PW91 predicts that the rhombohedral Cl1 F1 H1 Na1 (11-20) surface (R3m) (10.2 Å thick) has a calculated E_gap of 4.8 eV.